DFT results

Formula; Symmetry; Theory; Remark; Magnetic moment [μB/atom]
MgScTe2; R-3m; r2SCAN; -; 0.00
Ca6Sc4Mg19; F-43m, No. 216; r2SCAN; the magnetic order is undecided; 0.05
Ga23Si2As12P11; Cm, No. 8; HSE06; -; 0.00
Bi2O3; C2/m, No. 12; r2SCAN+D4; -; 0.00